When the band of the Si-H stretch of SiH bonded to three Si (one mode per cell) at the reacting site after the step GeH4(g) → GeH3* + H* (at the two atoms of one dimer (bare Si and bare Si)) on clean (2 × 1) Si(001) surface (slab model with a cell area of 2.4 nm²) is calculated with rev-vdW-DF2 (remark: not checked against measurements; the product may have lower forms), the IR band intensity per simulation cell (electric field along the surface normal) is 15 km/mol.
We ran DFT (PBEsol) on the band of the C-C stretch of CH bonded to two C and Hf (mixed with the skeletal bend at Hf bonded to five C and three N; the lower in wavenumber of 2 such; one mode per cell) at the reacting site after the step N-H* + HfCp(NMe2)3 → N-Hf(C5H5)(NMe2)2* + HNMe2 on β-Si3N4(0001) with 6.0 NH2 and 6.0 NH per nm² (1.5 nm² cell) (remark: not checked against measurements; the product may have lower forms; rough, from few k-points) and found that its infrared band strength per cell, summed over the two in-plane axes is 0.0 km/mol.
When the band of the rock of CH3 bonded to N (mixed with the antisymmetric N-C stretch of CH3 bonded to N; the 4th highest in wavenumber of 4 such; one mode per cell) at the reacting site after the step O-H* + SiMe2(NMe2)2 → O-SiMe2(NMe2)* + HNMe2 on hydroxylated (101) face of α-cristobalite SiO2 with 4.9 OH nm⁻² present as single silanols (slab model with a cell area of 1.6 nm²) is calculated with rev-vdW-DF2 (remark: not checked against measurements; the product may have lower forms), the IR band intensity per simulation cell (electric field along the surface normal) is 1.5 km/mol.
When the band of the Hf-N stretch of N bonded to two C and Hf (mixed with the rock of CH3 bonded to N; the lower in wavenumber of 2 such; one mode per cell) at the reacting site after the step Ge-H* + Hf(NEtMe)4 → Ge-Hf(NEtMe)3* + HNEtMe on H/Ge(100)-(2×1) at 1 ML coverage (one H on each dimerized Ge) (slab model with a cell area of 1.3 nm²) is calculated with r²SCAN+rVV10 (remark: not checked against measurements; this method's intensities are noisy on Si and Ge, and weak ones by twofold or more; the product may have lower forms), the IR band intensity per simulation cell (electric field along the surface normal) is 0.0 km/mol.